First-principles data

* orthorhombic Sr3ThTe7 in Imm2: r2SCAN+rVV10 normalized first moment of the occupied Te 5p projected density of states about EF -1.94 eV
* Ag2AuSiSe4 in I-42m: r2SCAN+rVV10 normalized first moment of the occupied Se 4p projected density of states about EF -3.28 eV
* Bi3Se3S in P21/m: r2SCAN+rVV10 normalized first moment of the occupied S 3p projected density of states about EF -3.99 eV
* monoclinic Y4TeSeS2 in P2/m: DFT (r2SCAN) normalized first moment of the occupied Se 4p projected density of states about EF -4.71 eV, number of 3p electrons per sulfur atom in filled states 4.6, normalized first moment of the occupied S 3p projected density of states about EF -5.74 eV
* orthorhombic LaAg2Bi2 in Cmcm: r2SCAN+rVV10 normalized first moment of the occupied Bi 6s projected density of states about EF -11.01 eV, number of 6p electrons per bismuth atom in filled states 3.4, normalized first moment of the occupied Bi 6p projected density of states about EF -2.57 eV
* tetragonal SnSbTe2 in P4/mmm: r2SCAN+rVV10 normalized first moment of the occupied Sb 5p projected density of states about EF -3.32 eV, number of 5s electrons per tellurium atom in filled states 1.8, normalized first moment of the occupied Te 5s projected density of states about EF -11.93 eV, number of 5p electrons per tellurium atom in filled states 4.2, normalized first moment of the occupied Te 5p projected density of states about EF -3.58 eV
* monoclinic Y5GaSe5 in C2/m: r2SCAN+rVV10 normalized first moment of the occupied Se 4p projected density of states about EF -3.63 eV
* orthorhombic Ge4Te2SeS in Fmm2: r2SCAN+rVV10 normalized first moment of the occupied Te 5p projected density of states about EF -3.68 eV, number of 4p electrons per selenium atom in filled states 4.3, normalized first moment of the occupied Se 4p projected density of states about EF -3.57 eV, number of 3p electrons per sulfur atom in filled states 4.5, normalized first moment of the occupied S 3p projected density of states about EF -3.80 eV